compound & symmetry & case & theory & remark & result \\
\hline
rhombohedral PtSe & R3m & - & hybrid DFT (HSE06) & - & average DOS within approximately ±0.2 eV of the Fermi level 0.348 states/eV per atom \\
tetragonal Sc2S & P4/nmm & - & r2SCAN+D3(BJ) & - & average DOS within approximately ±0.2 eV of the Fermi level 0.677 states/eV per atom \\
trigonal TiMoS2Te2 & P3m1 & - & vdW-DF-cx & - & average DOS within approximately ±0.2 eV of the Fermi level 0.439 states/eV per atom \\
tetragonal nickel monogermanide & P4/nmm & - & DFT (PBEsol) & - & average DOS within approximately ±0.2 eV of the Fermi level 0.328 states/eV per atom; average Fermi velocity 5.756 10⁵ m/s \\
MnFe2ZnN & P4/mmm & -1% biaxial strain in the (110) plane & rMS-RPBEl & - & average DOS within approximately ±0.2 eV of the Fermi level 0.554 states/eV per atom; electron spin polarization in an energy window around EF -42.61 %; largest local spin magnetic moment μ_spin 3.290 μB \\
tetragonal Ca2RuN2 & I4/mmm & - & DFT-LDA & doubtful & average DOS within approximately ±0.2 eV of the Fermi level 0.577 states/eV per atom \\
cubic HfTaF6 & Fm-3m & - & DFT (PBEsol) & doubtful: a missing or small moment may come from starting with too little spin, or none & average DOS within approximately ±0.2 eV of the Fermi level 0.998 states/eV per atom; elastic constant C11 280.1 GPa; elastic constant C12 19.81 GPa; elastic constant C44 -12.29 GPa \\
orthorhombic germanium(II) selenide & Cmcm & on the lattice of GeTe & vdW-DF-C09 & doubtful: it relaxed to a cell whose proportions differ from the given one's by over 8% & average DOS within approximately ±0.2 eV of the Fermi level 0.169 states/eV per atom; average Fermi velocity 4.242 10⁵ m/s \\
trigonal NbSTe & P3m1 & on the lattice of VSTe & DFT-LDA & - & average DOS within approximately ±0.2 eV of the Fermi level 0.877 states/eV per atom \\
tetragonal Y2ScAg3 & P4/mmm & on the lattice of Y2ScCu3 & DFT (r2SCAN) & - & average DOS within approximately ±0.2 eV of the Fermi level 0.572 states/eV per atom; Drude plasma energy ħω_p averaged over directions 5.246 eV; bare in-plane plasma frequency ωp,ab 5.458 eV; bare c-axis plasma frequency ωp,c 4.793 eV; (ρλ)_avg over directions 11.06 10⁻¹⁶ Ω m²; ρλ figure of merit for basal-plane transport 10.33 10⁻¹⁶ Ω m² \\
tetragonal Al3W2V & P4/mmm & on the lattice of Ta3W2V & DFT (r2SCAN) & - & average DOS within approximately ±0.2 eV of the Fermi level 0.743 states/eV per atom; electron spin polarization in an energy window around EF 19.31 %; largest local spin magnetic moment μ_spin 2.882 μB \\
tetragonal SrPdCuGe2 & I-4m2 & at 12 GPa & DFT-LDA & - & average DOS within approximately ±0.2 eV of the Fermi level 0.449 states/eV per atom \\